First-principles data

Q: What does r²SCAN+rVV10 give for a 4-atom Ni cluster on θ-TaN(0001) terminated by one monolayer of NH in the next N positions (lowest-energy isomer identified, without surface reaction) (remark: this method missed its lab check; a lower flat form between the capping groups may have been missed; rests on an intact structure that is metastable against reacting with the surface; the program warned about an electronic state; the slab's magnetism may be an artefact; a cluster changed between flat and heaped in this method; the flat form may be barely stable, or a saddle; an idealized termination)?
A: The per-atom dissociation energy of the supported cluster into isolated adatoms is 0.32 eV, the excess energy per atom relative to the bulk metal is 1.88 eV, the energy released per atom on forming the adsorbed cluster from free gas-phase atoms (positive if exothermic) is 2.97 eV and the energy required to break up into separate 2- and 2-atom clusters on the surface is 2.17 eV.

Task: estimate the r²SCAN+rVV10 result for Ru_2/1T-SnS2 (monolayer) (lowest-energy isomer identified, without surface reaction) (remark: this method missed its lab check; a much lower form may have been missed; rests on an intact structure that is metastable against reacting with the surface).
Answer: per-atom dissociation energy of the supported cluster into isolated adatoms -1.09 eV, dissociation energy for loss of one atom as an isolated adatom -2.17 eV, excess energy per atom relative to the bulk metal 2.96 eV and energy released per atom on forming the adsorbed cluster from free gas-phase atoms (positive if exothermic) 3.71 eV

Task: estimate the r²SCAN+rVV10 result for the clean m-HfO2(-111) surface with an adsorbed Ta_2 cluster (lowest-energy isomer identified, without surface reaction) (remark: this method missed its lab check; rests on an intact structure that is metastable against reacting with the surface).
Answer: per-atom dissociation energy of the supported cluster into isolated adatoms 1.26 eV, dissociation energy for loss of one atom as an isolated adatom 2.52 eV, excess energy per atom relative to the bulk metal 3.48 eV and energy released per atom on forming the adsorbed cluster from free gas-phase atoms (positive if exothermic) 4.83 eV

Task: estimate the DFT (PBEsol) result for Al(111)-supported Ta2 cluster (putative ground state, reactive adsorption included) (remark: the same calculation in r2SCAN+rVV10 missed its lab check; includes a reaction with the surface).
Answer: per-atom dissociation energy of the supported cluster into isolated adatoms 1.33 eV, dissociation energy for loss of one atom as an isolated adatom 2.66 eV, excess energy per atom relative to the bulk metal 2.51 eV and energy released per atom on forming the adsorbed cluster from free gas-phase atoms (positive if exothermic) 6.42 eV